DFT results

crystal & system & functional & remark & result \\
\hline
5-atom Mo cluster on CH$_{3}$-covered Si(111) with full coverage of one CH$_{3}$ on each top-layer Si atom & lowest-energy geometry found, no chemical reaction with the support & r2SCAN+rVV10 & this method missed its lab check; an atom lies within the surface; may include a change of the surface itself; includes the cost of raising sunken adatoms to the surface; rests on an intact structure that is metastable against reacting with the surface & adatom detachment energy (one atom, final state an isolated adatom) 1.88 eV \\
phosphosilicate glass with one P to eight Si (modelled as Si32P4O74) & one N2 molecule, at one cell's bottleneck, in a ring of 9 Si, 1 P and 10 O atoms, centred 2.15 Å from the nearest atom of the undisturbed glass, closest contact N to O 2.56 Å & r2SCAN+rVV10 & not checked against measurements; the glass is a bond-switching model & permeation energy barrier ΔE$_{perm}$ (top of the easiest pathway through the glass, with the free gas as zero) 0.79 eV; diffusion activation energy E$_{D}$ (maximum along the most favourable pathway through the glass, measured from the most stable site) 1.01 eV; ZPE correction to the permeation barrier 0.06 eV \\